With r²SCAN, we obtain for tetragonal Ti4RuRh3 intermetallic (space group No. 123) a Bader partial charge averaged over Ti sites of 1.45 e, a Bader partial charge averaged over Ru sites of -1.45 e and a Bader partial charge averaged over Rh sites of -1.45 e.

With r2SCAN+U+rVV10, we obtain for triclinic potassium calcium cobalt chloride KCaCo2Cl8 (space group No. 2) a Bader partial charge averaged over K sites of 0.90 e, a Bader partial charge averaged over Ca sites of 1.61 e, a Bader partial charge averaged over Co sites of 1.29 e and a Bader partial charge averaged over Cl sites of -0.64 e.

Calculations on orthorhombic Pd2PtCu4 intermetallic (space group No. 71) with r²SCAN yield a Bader partial charge averaged over Pd sites of -0.22 e, a Bader partial charge averaged over Pt sites of -0.57 e and a Bader partial charge averaged over Cu sites of 0.25 e.

With r²SCAN, we obtain for hexagonal YbPdTl intermetallic (space group No. 189) a Bader partial charge averaged over Yb sites of 1.40 e, a Bader partial charge averaged over Pd sites of -1.02 e and a Bader partial charge averaged over Tl sites of -0.38 e.

Calculations on orthorhombic Y(CN2)F (space group No. 63) with r²SCAN yield a Bader partial charge averaged over Y sites of 2.29 e, a Bader partial charge averaged over C sites of 1.82 e, a Bader partial charge averaged over N sites of -1.65 e and a Bader partial charge averaged over F sites of -0.82 e.

With r2SCAN+rVV10, we obtain for monoclinic palladium tin selenide PdSnSe4 (space group No. 12) a Bader partial charge averaged over Pd sites of 0.33 e, a Bader partial charge averaged over Sn sites of 1.34 e and a Bader partial charge averaged over Se sites of -0.42 e.

With r2SCAN+rVV10, we obtain for orthorhombic lanthanum tin selenide La5Sn2Se2 (space group No. 64) a Bader partial charge averaged over La sites of 1.25 e, a Bader partial charge averaged over Sn sites of -1.61 e and a Bader partial charge averaged over Se sites of -1.52 e.

With r2SCAN+U, we obtain for triclinic Li2MnO2F (space group No. 2) a Bader partial charge averaged over Li sites of 0.91 e, a Bader partial charge averaged over Mn sites of 1.77 e, a Bader partial charge averaged over O sites of -1.34 e and a Bader partial charge averaged over F sites of -0.92 e.

Calculations on monoclinic SrCa5Bi6 intermetallic (space group No. 10) with r2SCAN+rVV10 yield a Bader partial charge averaged over Sr sites of 1.34 e, a Bader partial charge averaged over Ca sites of 1.37 e and a Bader partial charge averaged over Bi sites of -1.37 e.

Calculations on monoclinic tantalum niobium indium carbide Ta4Nb2In3C3 (space group No. 15) with r²SCAN yield a Bader partial charge averaged over Ta sites of 1.27 e, a Bader partial charge averaged over Nb sites of 1.19 e, a Bader partial charge averaged over In sites of -0.51 e and a Bader partial charge averaged over C sites of -1.98 e.

Calculations on orthorhombic copper indium oxide Cu3InO6 (space group No. 65) with r²SCAN yield a Bader partial charge averaged over Cu sites of 1.39 e, a Bader partial charge averaged over In sites of 1.98 e and a Bader partial charge averaged over O sites of -1.03 e.

Calculations on orthorhombic VWNiIr intermetallic (space group No. 47) with r²SCAN yield a Bader partial charge averaged over V sites of 1.08 e, a Bader partial charge averaged over W sites of 0.53 e, a Bader partial charge averaged over Ni sites of -0.32 e and a Bader partial charge averaged over Ir sites of -1.28 e.

With r2SCAN+rVV10, we obtain for orthorhombic lithium barium gold selenide LiBaAuSe2 (space group No. 67) a Bader partial charge averaged over Li sites of 0.89 e, a Bader partial charge averaged over Ba sites of 1.46 e, a Bader partial charge averaged over Au sites of -0.16 e and a Bader partial charge averaged over Se sites of -1.09 e.

Calculations on monoclinic rubidium thallium zirconium telluride RbTlZrTe3 (space group No. 11) with r2SCAN+rVV10 yield a Bader partial charge averaged over Rb sites of 0.78 e, a Bader partial charge averaged over Tl sites of 0.45 e, a Bader partial charge averaged over Zr sites of 1.82 e and a Bader partial charge averaged over Te sites of -1.02 e.

Calculations on tetragonal zirconium indium germanide Zr4InGe7 (space group No. 119) with r²SCAN yield a Bader partial charge averaged over Zr sites of 1.43 e, a Bader partial charge averaged over In sites of -0.05 e and a Bader partial charge averaged over Ge sites of -0.81 e.

Calculations on cubic manganese ruthenium iridium germanide MnRuIrGe (space group No. 216) with r²SCAN yield a Bader partial charge averaged over Mn sites of 0.90 e, a Bader partial charge averaged over Ru sites of -0.38 e, a Bader partial charge averaged over Ir sites of -0.99 e and a Bader partial charge averaged over Ge sites of 0.46 e.

Calculations on tetragonal iron gold iodide FeAuI4 (space group No. 82) with r2SCAN+U+rVV10 yield a Bader partial charge averaged over Fe sites of 1.11 e, a Bader partial charge averaged over Au sites of 0.04 e and a Bader partial charge averaged over I sites of -0.29 e.

With r²SCAN, we obtain for monoclinic LaMg3Sn2 intermetallic (space group No. 12) a Bader partial charge averaged over La sites of 1.40 e, a Bader partial charge averaged over Mg sites of 1.27 e and a Bader partial charge averaged over Sn sites of -2.60 e.

Calculations on Au4InGe (space group C2/m) with r²SCAN yield a Bader partial charge averaged over Au sites of -0.33 e, a Bader partial charge averaged over In sites of 0.84 e and a Bader partial charge averaged over Ge sites of 0.49 e.

Calculations on YSnSe (space group I4/mmm) with r2SCAN+rVV10 yield a Bader partial charge averaged over Y sites of 1.84 e, a Bader partial charge averaged over Sn sites of -0.49 e and a Bader partial charge averaged over Se sites of -1.36 e.

Calculations on tetragonal ThPt2 intermetallic (space group No. 139) with r²SCAN yield a Bader partial charge averaged over Th sites of 1.96 e and a Bader partial charge averaged over Pt sites of -0.98 e.

With r²SCAN, we obtain for tetragonal strontium palladium platinum silicide Sr2Pd3PtSi4 (space group No. 115) a Bader partial charge averaged over Sr sites of 1.39 e, a Bader partial charge averaged over Pd sites of -0.96 e, a Bader partial charge averaged over Pt sites of -1.34 e and a Bader partial charge averaged over Si sites of 0.36 e.

With r2SCAN+rVV10, we obtain for Rb4La3BiS8 (space group R-3m) a Bader partial charge averaged over Rb sites of 0.80 e, a Bader partial charge averaged over La sites of 1.92 e, a Bader partial charge averaged over Bi sites of 1.38 e and a Bader partial charge averaged over S sites of -1.29 e.

Calculations on monoclinic Sc2Pd3Au2 intermetallic (space group No. 12) with r²SCAN yield a Bader partial charge averaged over Sc sites of 1.66 e, a Bader partial charge averaged over Pd sites of -0.55 e and a Bader partial charge averaged over Au sites of -0.84 e.

Calculations on orthorhombic Sc6Ni5Sn intermetallic (space group No. 65) with r²SCAN yield a Bader partial charge averaged over Sc sites of 1.48 e, a Bader partial charge averaged over Ni sites of -1.49 e and a Bader partial charge averaged over Sn sites of -1.39 e.

With r²SCAN, we obtain for orthorhombic Zr11Co4Cu9 intermetallic (space group No. 65) a Bader partial charge averaged over Zr sites of 1.31 e, a Bader partial charge averaged over Co sites of -1.33 e and a Bader partial charge averaged over Cu sites of -1.01 e.

Calculations on orthorhombic LaPt2Ga3 intermetallic (space group No. 63) with r²SCAN yield a Bader partial charge averaged over La sites of 1.52 e, a Bader partial charge averaged over Pt sites of -1.15 e and a Bader partial charge averaged over Ga sites of 0.26 e.

With r²SCAN, we obtain for MoCrGaC (space group P-6m2) a Bader partial charge averaged over Mo sites of 0.83 e, a Bader partial charge averaged over Cr sites of 1.01 e, a Bader partial charge averaged over Ga sites of -0.33 e and a Bader partial charge averaged over C sites of -1.51 e.

With r²SCAN, we obtain for K5TcO6 (space group C2/m) a Bader partial charge averaged over K sites of 0.83 e, a Bader partial charge averaged over Tc sites of 2.70 e and a Bader partial charge averaged over O sites of -1.14 e.

With r2SCAN+rVV10, we obtain for NaLiTeCl6 (space group P-31c) a Bader partial charge averaged over Na sites of 0.89 e, a Bader partial charge averaged over Li sites of 0.91 e, a Bader partial charge averaged over Te sites of 1.86 e and a Bader partial charge averaged over Cl sites of -0.61 e.

With r2SCAN+U, we obtain for orthorhombic Mn2O(PO4) (space group No. 62) a Bader partial charge averaged over Mn sites of 1.74 e, a Bader partial charge averaged over P sites of 3.89 e and a Bader partial charge averaged over O sites of -1.47 e.

Calculations on Hf2ZrNiPd3As4 (space group Pm) with r²SCAN yield a Bader partial charge averaged over Hf sites of 1.74 e, a Bader partial charge averaged over Zr sites of 1.66 e, a Bader partial charge averaged over Ni sites of -0.14 e, a Bader partial charge averaged over Pd sites of -0.53 e and a Bader partial charge averaged over As sites of -0.86 e.